{"formula": "AlGaN2", "sg": "P3m1, No. 156", "xc": "DFT (PBEsol)", "heat of formation [eV per atom]": -1.07}
{"formula": "Y2SrSi2", "sg": "P4mm, No. 99", "xc": "DFT (PBE)", "heat of formation [eV per atom]": -0.27}
{"formula": "Nb2O5", "sg": "P2/m, No. 10", "xc": "DFT (PBE)", "heat of formation [eV per atom]": -2.62, "measured": "formation enthalpy = -454 kcal/mol (high-temperature form, 298 K)"}
{"formula": "PbSnPBi", "sg": "R3m, No. 160", "xc": "PBE+D3(BJ)", "heat of formation [eV per atom]": 0.17}